Calculated properties

* defect chalcopyrite cadmium gallium selenide: DFT (LDA) ΔH$_{f}$ -0.59 eV per atom
* CuZnO2 (P3m1): SevenNet-0 (machine-learned potential) ΔH$_{f}$ -0.95 eV per atom
* GePSe$_{3}$ (P2$_{1}$/c): vdW-DF2 ΔH$_{f}$ -0.16 eV per atom
* MoAl$_{2}$B$_{2}$ (Imm2): DFT (LDA) (remark: doubtful: it includes the strain energy of another functional's geometry) ΔH$_{f}$ 0.01 eV per atom
* cubic Laves phase CaAl$_{2}$: DFT (PBEsol) (remark: doubtful: it includes the strain energy of another functional's geometry) ΔH$_{f}$ -0.34 eV per atom; vs lab value: formation enthalpy -100 kJ/mol
* NiMn$_{2}$Se$_{4}$ (Fd$\bar{3}$m): SevenNet-l3i5 (machine-learned potential) ΔH$_{f}$ -0.39 eV per atom
* Fe$_{2}$CoNi (I4/mmm): DFT (PBE) ΔH$_{f}$ -0.01 eV per atom
* Sn2CTe6 (C222): DFT (r2SCAN) ΔH$_{f}$ 0.46 eV per atom
* HZO (Pmmm): DFT (PBEsol) ΔH$_{f}$ -3.56 eV per atom
* copper indium oxide (Pna2$_{1}$): PW91 (remark: doubtful: it includes the strain energy of another functional's geometry) ΔH$_{f}$ -0.93 eV per atom
* InGa$_{4}$As$_{5}$ (Imm2): SevenNet-l3i5 (machine-learned potential) ΔH$_{f}$ -0.32 eV per atom
* Li$_{2}$Be$_{2}$CS (P4mm): DFT (LDA) ΔH$_{f}$ -0.51 eV per atom
* Al$_{3}$P$_{2}$As (P3m1): DFT (PBE) ΔH$_{f}$ -0.58 eV per atom
* BeZnTe$_{2}$ (P3m1): AM05 ΔH$_{f}$ -0.33 eV per atom
* Pb$_{2}$ZrNbO$_{6}$ (Fm$\bar{3}$m): DFT (PBE) (remark: doubtful: it includes the strain energy of another functional's geometry) ΔH$_{f}$ -2.16 eV per atom
* YAlSi (Cmcm): DFT (PBEsol) ΔH$_{f}$ -0.69 eV per atom